Computed values

| crystal | space group | system | measured | method | result |
|---|---|---|---|---|---|
| BiZn2VO6 | P-1, No. 2 | - | - | DFT-r2SCAN | mass per unit volume 6.22 g cm⁻³; ΔE vs. competing phases 3 meV per atom; atomization energy per atom 4.62 eV/atom |
| Zn4Te3Se | P-43m | - | - | DFT-r2SCAN | mass per unit volume 5.55 g cm⁻³; ΔE vs. competing phases 18 meV per atom; atomization energy per atom 2.52 eV/atom |
| InSbS4 | I-4, No. 82 | - | - | r²SCAN+rVV10 | mass per unit volume 3.71 g cm⁻³; ΔE vs. competing phases 136 meV per atom; atomization energy per atom 3.29 eV/atom |
| gamma-LiFeO2 | I41/amd | - | LiFeO2 (cubic, Fm-3m): density 4.368 g/cm³ (single crystal) | r²SCAN+U | mass per unit volume 4.40 g cm⁻³; ΔE vs. competing phases -60 meV per atom |
| V3SeCl7 | P3m1, No. 156 | - | - | DFT-r2SCAN | mass per unit volume 3.09 g cm⁻³; ΔE vs. competing phases 21 meV per atom; atomization energy per atom 3.85 eV/atom |
| LaPdCd2 | Cmcm, No. 63 | - | - | DFT-r2SCAN | mass per unit volume 8.40 g cm⁻³; ΔE vs. competing phases -54 meV per atom; atomization energy per atom 3.18 eV/atom; total DOS at the Fermi energy 0.41 per eV per atom |
| ZrTaTe4 | P-3m1, No. 164 | - | - | r²SCAN+D4 | mass per unit volume 7.38 g cm⁻³; ΔE vs. competing phases 42 meV per atom; total DOS at the Fermi energy 0.57 per eV per atom |
| La2GeH2 | I4/mmm, No. 139 | - | - | DFT-r2SCAN | mass per unit volume 6.09 g cm⁻³; ΔE vs. competing phases 31 meV per atom; atomization energy per atom 4.09 eV/atom; total DOS at the Fermi energy 0.30 per eV per atom |
| CaTh2As3 | Immm, No. 71 | - | - | r²SCAN+rVV10 | mass per unit volume 7.50 g cm⁻³; atomization energy per atom 5.62 eV/atom; total DOS at the Fermi energy 0.345 per eV per atom |
| Er2CO | R-3m | - | - | DFT-r2SCAN | mass per unit volume 10.29 g cm⁻³; ΔE vs. competing phases 7 meV per atom |
| BiSc6Se3 | P21/m, No. 11 | - | - | DFT-r2SCAN | mass per unit volume 5.23 g cm⁻³; ΔE vs. competing phases 100 meV per atom; atomization energy per atom 4.60 eV/atom; total DOS at the Fermi energy 0.64 per eV per atom |
| HfNiAu | Pnma, No. 62 | - | - | DFT-r2SCAN | mass per unit volume 14.81 g cm⁻³; ΔE vs. competing phases 85 meV per atom; atomization energy per atom 5.30 eV/atom; total DOS at the Fermi energy 0.49 per eV per atom |
| Gd2SiI2 | P-3m1, No. 164 | - | - | DFT-r2SCAN | mass per unit volume 5.72 g cm⁻³; ΔE vs. competing phases -8 meV per atom; atomization energy per atom 4.34 eV/atom |
| Zr3N | Immm, No. 71 | no spin | - | DFT-r2SCAN | mass per unit volume 6.49 g cm⁻³; atomization energy per atom 6.46 eV/atom; total DOS at the Fermi energy 0.628 per eV per atom |
| CsCl-type MgRh | - | - | - | DFT-r2SCAN | mass per unit volume 7.16 g cm⁻³; ΔE vs. competing phases -59 meV per atom; atomization energy per atom 4.04 eV/atom; total DOS at the Fermi energy 0.45 per eV per atom |
| YSeS | Immm, No. 71 | - | - | DFT-r2SCAN | mass per unit volume 4.62 g cm⁻³; ΔE vs. competing phases 18 meV per atom; atomization energy per atom 5.13 eV/atom |
| SrBiFeTiO6 | R3, No. 146 | - | - | r²SCAN+U | mass per unit volume 6.65 g cm⁻³; ΔE vs. competing phases 21 meV per atom |
| Gd2NiP2 | P63/mmc, No. 194 | - | - | DFT-r2SCAN | mass per unit volume 7.36 g cm⁻³; ΔE vs. competing phases 21 meV per atom; atomization energy per atom 5.36 eV/atom; total DOS at the Fermi energy 0.29 per eV per atom |
| KSnAs | P63mc, No. 186 | - | - | r²SCAN+rVV10 | mass per unit volume 4.16 g cm⁻³; ΔE vs. competing phases -36 meV per atom; atomization energy per atom 2.99 eV/atom |
| NaLaMgWO6 | C2/m, No. 12 | - | - | DFT-r2SCAN | mass per unit volume 6.44 g cm⁻³; ΔE vs. competing phases -22 meV per atom; atomization energy per atom 6.08 eV/atom |
| AgW23N48 | C2, No. 5 | - | - | DFT-r2SCAN | mass per unit volume 5.51 g cm⁻³; atomization energy per atom 5.92 eV/atom |
| Hg3Cd8RuTe12 | P1 | - | - | r²SCAN+rVV10 | mass per unit volume 6.39 g cm⁻³; ΔE vs. competing phases 122 meV per atom; atomization energy per atom 2.37 eV/atom |
| PuNi3-type YIr3 | - | - | - | DFT-r2SCAN | mass per unit volume 15.75 g cm⁻³; ΔE vs. competing phases 12 meV per atom; atomization energy per atom 7.02 eV/atom; total DOS at the Fermi energy 0.91 per eV per atom |
| Bi2Ge2O7 | C2/m, No. 12 | - | - | DFT-r2SCAN | mass per unit volume 6.91 g cm⁻³; ΔE vs. competing phases 48 meV per atom; atomization energy per atom 4.51 eV/atom |